Calculated properties

Within r2SCAN+U ΔSCF, scaled to measurement, La2MgAl2O7 (P-421m) is found to have an estimated lowest 4f→5d absorption energy of Ce³⁺ of 3.43 eV.